formula & space group & method & E_form [eV per atom] \\
\hline
tetragonal Sc3Pd2 & P4/mmm & SevenNet-l3i5 (machine-learned potential) & -0.74 \\